Simulation summary

Within PET-OMat-S+D3(BJ) (machine-learned potential), CuGa3As2Te2 in P-4m2 (+1% biaxial strain in the (110) plane) is found to have an energy difference ΔE with respect to the unstrained lattice of 1.269 meV atom⁻¹ and a half-trace of the in-plane stress tensor (compression negative) of 0.826 GPa.
chalcopyrite cadmium tin arsenide ((110) biaxial strain, ε = -0.8%) was studied in DFT-LDA, where its energy difference ΔE with respect to the unstrained lattice equals 1.195 meV atom⁻¹ and its half-trace of the in-plane stress tensor (compression negative) equals -0.886 GPa.
Within DFT (PBEsol), MgGeP2 in I-42d (+2.4% uniaxial strain along [001], other dimensions held) is found to have an energy difference ΔE with respect to the unstrained lattice of 3.067 meV atom⁻¹ and a uniaxial tensile stress (negative in compression) of 1.860 GPa.
Within DFT (r2SCAN), KLa$_{2}$NbO$_{6}$ in C2/m ((001) biaxial strain, ε = +2%) is found to have an energy difference ΔE with respect to the unstrained lattice of 7.546 meV atom⁻¹ and a half-trace of the in-plane stress tensor (compression negative) of 3.684 GPa.
Within DFT (PBEsol), Ba3Lu4O9 in R3 (+2.25% shear strain between [1-100] and [0001]) is found to have an energy difference ΔE with respect to the unstrained lattice of 1.062 meV atom⁻¹ and a shear stress of 0.946 GPa.
Within PET-OMAD-S (machine-learned potential), MgCd2S3 in P3m1 (+3.6% biaxial strain in the (0001) plane, other dimensions held) is found to have an energy difference ΔE with respect to the unstrained lattice of 24.14 meV atom⁻¹ and a half-trace of the in-plane stress tensor (compression negative) of 4.193 GPa.
YSi$_{2}$ (yttrium disilicide) in P6/mmm (+3.6% strain along the [1$\bar{1}$00] axis, no transverse cell relaxation) was studied in hybrid DFT (HSE06) (remark: doubtful), where its energy difference ΔE with respect to the unstrained lattice equals 2.494 meV atom⁻¹.
Within r2SCAN+D3(BJ), HfTiS$_{4}$ in P$\bar{3}$m1 ((0001) biaxial strain, ε = +3.6%) is found to have an energy difference ΔE with respect to the unstrained lattice of 27.25 meV atom⁻¹ and a half-trace of the in-plane stress tensor (compression negative) of 5.699 GPa.
Sb2S2Te in R-3m (+0.75% biaxial strain in the (0001) plane) was studied in r2SCAN+D3(BJ), where its energy difference ΔE with respect to the unstrained lattice equals 0.874 meV atom⁻¹ and its half-trace of the in-plane stress tensor (compression negative) equals 0.714 GPa.
Within DFT (PBEsol), ScAlN$_{2}$ in P3m1 (under uniaxial strain of -1.5% in the [11$\bar{2}$0] direction) is found to have an energy difference ΔE with respect to the unstrained lattice of 1.540 meV atom⁻¹ and a uniaxial tensile stress (negative in compression) of -2.670 GPa.
Within MACE-MPA-0 (machine-learned potential), HfTaIn$_{4}$ in P4/mmm ((001) biaxial strain, ε = -1%) is found to have an energy difference ΔE with respect to the unstrained lattice of 2.246 meV atom⁻¹ and a half-trace of the in-plane stress tensor (compression negative) of -1.644 GPa.
VPt in P4/mmm (+2% biaxial strain in the (001) plane, other dimensions held) was studied in MEAM (force field), where its energy difference ΔE with respect to the unstrained lattice equals 29.37 meV atom⁻¹ and its half-trace of the in-plane stress tensor (compression negative) equals 17.17 GPa.
Within PET-OMat-S (machine-learned potential), Ta$_{2}$Nb$_{2}$CN in P3m1 ((11$\bar{2}$0) biaxial strain, ε = +1%) is found to have an energy difference ΔE with respect to the unstrained lattice of 3.768 meV atom⁻¹ and a half-trace of the in-plane stress tensor (compression negative) of 4.275 GPa.
orthorhombic tantalum(V) nitride (+2.25% biaxial strain in (010), no Poisson relaxation) was studied in PET-OMAD-S (machine-learned potential), where its energy difference ΔE with respect to the unstrained lattice equals 22.21 meV atom⁻¹ and its half-trace of the in-plane stress tensor (compression negative) equals 11.83 GPa.
Within DFT (r2SCAN), ZrSi2CGe2 in Imm2 (+1.5% biaxial strain in the (100) plane) (remark: doubtful) is found to have an energy difference ΔE with respect to the unstrained lattice of 4.777 meV atom⁻¹.
Within PET-OMAD-S (machine-learned potential), Ba2ZnWO6 in Fm-3m (+2.4% biaxial strain in the (110) plane) is found to have an energy difference ΔE with respect to the unstrained lattice of 11.22 meV atom⁻¹ and a half-trace of the in-plane stress tensor (compression negative) of 5.445 GPa.
Within DFT (PBEsol), Ti$_{6}$SeO$_{5}$ in P$\bar{6}$2m (+2% biaxial strain in (10$\bar{1}$0), no Poisson relaxation) is found to have an energy difference ΔE with respect to the unstrained lattice of 13.41 meV atom⁻¹ and a half-trace of the in-plane stress tensor (compression negative) of 9.648 GPa.
Within PET-OMAD-S (machine-learned potential), InAl$_{3}$N$_{2}$As$_{2}$ in P3m1 ((11$\bar{2}$0) biaxial strain, ε = -0.5%) is found to have an energy difference ΔE with respect to the unstrained lattice of 0.393 meV atom⁻¹ and a half-trace of the in-plane stress tensor (compression negative) of -0.729 GPa.
Within hybrid DFT (HSE06), Si in Ia-3 (+1.8% shear strain between [001] and [110]) is found to have an energy difference ΔE with respect to the unstrained lattice of 1.331 meV atom⁻¹ and a shear stress of 1.338 GPa.
Within vdW-DF-C09, Rb$_{2}$LiBi in Cmcm ((001) biaxial strain, ε = +2%) is found to have an energy difference ΔE with respect to the unstrained lattice of 2.754 meV atom⁻¹ and a half-trace of the in-plane stress tensor (compression negative) of 0.543 GPa.
2H-WS2 in P63/mmc (+2% uniaxial strain along [11-20]) was studied in GFN1-xTB (tight binding) (remark: doubtful: it relaxed to a cell whose proportions differ from the given one's by over 8%), where its energy difference ΔE with respect to the unstrained lattice equals 3.907 meV atom⁻¹ and its uniaxial tensile stress (negative in compression) equals 3.594 GPa.
Within DFT (r2SCAN), α-B in R-3m (+1.5% uniaxial strain along [11-20]) is found to have an energy difference ΔE with respect to the unstrained lattice of 2.036 meV atom⁻¹ and a uniaxial tensile stress (negative in compression) of 5.824 GPa.
Within DFT (r2SCAN), Al$_{2}$NP in Pmn2$_{1}$ (+2% biaxial strain in (001), no Poisson relaxation) is found to have an energy difference ΔE with respect to the unstrained lattice of 11.87 meV atom⁻¹ and a half-trace of the in-plane stress tensor (compression negative) of 6.338 GPa.
cubic boron arsenide in F$\bar{4}$3m ((110) biaxial strain, ε = -1%) was studied in DFT-LDA, where its energy difference ΔE with respect to the unstrained lattice equals 3.249 meV atom⁻¹ and its half-trace of the in-plane stress tensor (compression negative) equals -3.882 GPa.